We ran r²SCAN ΔSCF on r²SCAN+rVV10 geometries on a surface Ru atom (bonded to H and 9 Ru, and to C of the adsorbate; 1.2 Å below the adsorbate-free surface's top heavy atom) beside intact adsorbed CH2 on Ru(0001), with a quarter layer of O in hcp hollows (2×2) (coverage 0.99 per nm²) and found that its Fermi-referenced Ru 3d5/2 XPS binding energy calibrated to a single measured peak is 279.71 eV, its EB(Ru 3d5/2) − EB(substrate Ru 3d5/2) is -0.29 eV, its Ru 3d5/2 core-level shift excluding final-state screening, relative to the same line of the substrate is -0.27 eV and its screening component of the substrate-referenced ruthenium 3d5/2 binding-energy shift is -0.02 eV.